a LaIrZn(11-20) slab (space group P-6m2, No. 187) (6.5 Å film) was studied in GAM, where its density of states within about 0.2 eV of the Fermi level equals 0.445 states/eV per atom.

an epsilon-dititanium nitride(101) slab (5.1 Å film) was studied in N12, where its density of states within about 0.2 eV of the Fermi level equals 1.107 states/eV per atom.

PtV2S6 (space group C2/m) was studied in DFT (r2SCAN), where its density of states within about 0.2 eV of the Fermi level equals 0.177 states/eV per atom.

Within WC, a CaIn3Bi2(001) slab (space group C2/c, No. 15) (13.2 Å film) is found to have a density of states within about 0.2 eV of the Fermi level of 0.374 states/eV per atom.

a Pt8Ag(10-10) slab (space group P-31m, No. 162) (8.3 Å film) was studied in DFT (LDA), where its density of states within about 0.2 eV of the Fermi level equals 1.776 states/eV per atom.

a Sn5BiSe6(010) slab (space group C2/m, No. 12) (12.4 Å film) was studied in r2SCAN+SOC, where its density of states within about 0.2 eV of the Fermi level equals 0.274 states/eV per atom.

Y6AlSb2 (space group P-62m) was studied in DFT (r2SCAN), where its density of states within about 0.2 eV of the Fermi level equals 1.272 states/eV per atom.

Within DFT (r2SCAN), a NbPdSi(10-10) slab (space group P-62m, No. 189) (3.7 Å film) is found to have a density of states within about 0.2 eV of the Fermi level of 0.607 states/eV per atom.